Simulation summary

r²SCAN+rVV10 run on alpha′-FeCo finished: density = 8.42 g/cm³, decomposition energy ΔE_d (compound minus competing phases) = -21 meV per atom, crystal binding energy relative to isolated atoms = 5.18 eV atom⁻¹, total DOS at the Fermi energy = 0.32 per eV per atom; vs experiment: density 8.2 g/cm³ (wairauite)
r²SCAN+rVV10 run on Zr-Rh-Cu compound Zr2RhCu in Fm-3m, (111) facet finished: workfunction = 3.4 eV
G0W0@r²SCAN (with r²SCAN's spin-orbit coupling added) run on defect chalcopyrite zinc thiogallate finished: calculated lowest direct energy gap at the G0W0 level including spin–orbit interaction = 3.90 eV, calculated difference between the direct and fundamental band gaps (G0W0+SOC) = 0.00 eV
r²SCAN+rVV10 run on sodium tin selenide (NaSn4Se8) in P-3m1 finished: spin polarization of the current (negative for minority spin) = 0.00 %, rms group velocity of electrons at the Fermi energy = 5.15 10⁵ m/s, minimum plasma energy ħω_p over all directions = 0.59 eV, product of bulk resistivity and electron mean free path = 44.0 10⁻¹⁶ Ω m², resistivity–mean free path product along the most favorable axis = 30.0 10⁻¹⁶ Ω m², resistivity scaling figure of merit ρ_0 × λ (worst axis) = 672.6 10⁻¹⁶ Ω m²
DFT-r2SCAN run on strontium lead nitride (Sr7Pb3N2) in Pmna, (110) facet finished: surface energy per unit area = 0.7 J/m^2
r²SCAN0 run on Na3Lu(PO4)2 in C2/m finished: magnetization M = 0.0 μB/atom
DFT-r2SCAN run on Ca3MoO6 in R-3 finished: density = 3.76 g/cm³, decomposition energy ΔE_d (compound minus competing phases) = -4 meV per atom, crystal binding energy relative to isolated atoms = 5.83 eV atom⁻¹
r²SCAN+rVV10 run on yttrium bismuth oxide (Y2BiO2) in I4/mmm finished: density = 6.98 g/cm³, decomposition energy ΔE_d (compound minus competing phases) = -71 meV per atom, crystal binding energy relative to isolated atoms = 6.38 eV atom⁻¹, total DOS at the Fermi energy = 0.12 per eV per atom
r²SCANh, of the electrons alone, at long wavelengths run on Al2BP3O12 in P6_3/m finished: birefringence = 0.031, refractive index n = 1.595
the Boltzmann equation for a metal (on r²SCAN's electron-phonon coupling, with PBEsol's spin-orbit correction) run on Ti-Ni-Ir compound TiNiIr2 in Cmmm, spin-orbit: if heavy finished: phonon contribution to the electrical resistivity at 300 K at the r2SCAN level, with any spin-orbit coupling (SOC) correction included = 24.31 micro-ohm cm, ρ_ph(300 K) along the most conductive axis = 19.35 micro-ohm cm, ρ_max/ρ_min over crystal directions = 1.58, electron MFP at 300 K (r²SCAN, incl. SOC correction if any) = 6.5 nm, Drude momentum relaxation time of electrons at 300 K in r2SCAN, with any spin-orbit coupling correction included = 15.3 fs, 300 K resistivity of 8-nm-wide square nanowires from r2SCAN, corrected for spin-orbit interaction where applicable = 29.3 micro-ohm cm
Boltzmann equation in r²SCAN run on yttrium tungsten oxide (Y2W2O7) in R3m (remark: without scattering by electrons or spins) finished: r2SCAN Boltzmann-transport lattice thermal conductivity anisotropy (highest/lowest direction) at 300 K = 1.37, worst-direction phonon thermal conductivity k_ph at 300 K (Boltzmann transport, r2SCAN) = 1.11 W/mK, mean κ_lat at T = 300 K obtained by solving the phonon Boltzmann equation with r2SCAN force constants = 1.39 W/mK, r2SCAN orientationally averaged lattice thermal conductivity κ_lat for 20 nm grains at 300 K = 1.03 W/mK
an independent-particle absorption spectrum (r²SCAN+U) run on double perovskite barium manganese tungstate finished: theoretical maximum solar cell efficiency for a film 100 nm thick = 3.2 %